Simulation summary

Crystal & Space group & Method & Theoretical smallest direct gap [eV] \\
\hline
K$_{3}$RbO$_{2}$ & P-4m2, #115 & B1WC & 2.980 \\